DFT results

At the HSE06 hybrid DFT level, Cs2Mg(TeO3)2 (space group R-3m) shows a computed least direct gap of 5.10 eV.
At the r2SCAN meta-GGA level, ZnMo3Ti4 (space group R-3m) shows a net magnetic moment of 0.45 μB/atom.
At the HSE06 hybrid DFT level, Sn2CsO3F3 (space group F-43m) shows a net magnetic moment of 0.00 μB/atom.
At the r2SCAN meta-GGA level, BeNi3H (space group P4/mmm) shows a density of 7.68 g/cm³, an energy above competing phases of 25 meV/atom, a cohesive energy of 4.18 eV/atom and a states at Fermi level of 0.51 per eV per atom.